monoclinic HfO₂ (No. 14), niobium–silicon defect pair (NbHf–SiHf), charge -1, spin 1, about C1 symmetry, nucleus: O with 2 Hf at 2.01 to 2.07 Å and 1 Nb at 2.15 Å, 2.15 Å from the atom with the most spin by hybrid DFT (HSE06) → p-orbital spin population in the atom's PAW sphere 0.013 electrons